Computed values

* tetragonal ordered InAs0.5Sb0.5 (P4/mmm): PET-MAD-S 1.6 (machine-learned potential) energy of formation -0.06 eV/atom
* ScBN2 (P3m1): DFT-r2SCAN volume 9.9 Å³/atom
* trigonal S (P3121): DFT-PBEsol calculated smallest direct gap 2.192 eV
* orthorhombic ordered BaZr0.5Ti0.5O3 (Amm2), +1% isotropic strain within the (001) plane: DFT-PBEsol lattice constant a 8.168 Å, lattice constant b 5.909 Å, lattice constant c 5.848 Å, density 5.998 g/cm³, mean distance to the nearest neighbour 2.130 Å, shortest distance from O to its first shell of neighbours 1.846 Å